Calculated properties

PBEsol+SOC run on rhombohedral MgMn2C (R3m) finished: magnetic moment per atom = 1.0 μB/atom